First-principles data

Cu1 Ge2 Sr2 (C2/m) | DFT (r2SCAN) | reflectance at a wavelength of 450 nm: 39 % | reflectance at a wavelength of 550 nm: 44 % | reflectance at a wavelength of 633 nm: 40 % | reflectance at a wavelength of 650 nm: 40 %
ordered W0.5Mo0.5Mn2 (F-43m) | DFT (r2SCAN) | reflectance at a wavelength of 450 nm: 56 % | reflectance at a wavelength of 550 nm: 58 % | reflectance at a wavelength of 633 nm: 59 % | reflectance at a wavelength of 650 nm: 59 %
AgAu6Zn4 (I-42m) | DFT (r2SCAN) | reflectance at a wavelength of 450 nm: 78 % | reflectance at a wavelength of 550 nm: 82 % | reflectance at a wavelength of 633 nm: 82 % | reflectance at a wavelength of 650 nm: 82 %
YPtCuSi2 (I-4m2) | DFT (r2SCAN) | reflectance at a wavelength of 450 nm: 42 % | reflectance at a wavelength of 550 nm: 44 % | reflectance at a wavelength of 633 nm: 48 % | reflectance at a wavelength of 650 nm: 49 %
Ir1 N1 Ti3 (Cmcm) | DFT (r2SCAN) | reflectance at a wavelength of 450 nm: 47 % | reflectance at a wavelength of 550 nm: 51 % | reflectance at a wavelength of 633 nm: 52 % | reflectance at a wavelength of 650 nm: 52 %
Cu3 Ni4 V1 (I4/mmm) | DFT (r2SCAN) | reflectance at a wavelength of 450 nm: 66 % | reflectance at a wavelength of 550 nm: 69 % | reflectance at a wavelength of 633 nm: 71 % | reflectance at a wavelength of 650 nm: 72 %
Hf4Zn (I4/mmm) | DFT (r2SCAN) | reflectance at a wavelength of 450 nm: 46 % | reflectance at a wavelength of 550 nm: 50 % | reflectance at a wavelength of 633 nm: 51 % | reflectance at a wavelength of 650 nm: 52 %
N2 Sc3 Si1 (P63/mmc) | DFT (r2SCAN) | reflectance at a wavelength of 450 nm: 43 % | reflectance at a wavelength of 550 nm: 45 % | reflectance at a wavelength of 633 nm: 49 % | reflectance at a wavelength of 650 nm: 51 %